Calculated properties

We ran DFT-PBEsol on RbNa₂CuSe₂ (I4mm) and found that its refractive index at 193 nm is 1.317, its absorption index k at 193 nm is 1.294 and its direction-averaged n(0) is 2.000.
When ordered KNaS₀.₅Se₀.₅ (P4mm) is calculated with DFT-PBEsol, the refractive index at 193 nm is 1.610, the absorption index k at 193 nm is 1.578, the direction-averaged n(0) is 1.947 and the signed birefringence (nε − nω) is -0.006.
When K₂TiTeO₆ (Fm3̄m) is calculated with DFT-PBEsol, the refractive index at 193 nm is 1.810, the absorption index k at 193 nm is 0.372, the direction-averaged n(0) is 2.335 and the signed birefringence (nε − nω) is 0.000.
When PtAl (P4/nmm) is calculated with DFT-PBEsol (remark: doubtful: two programs disagree under PBEsol), the refractive index at 193 nm is 1.966.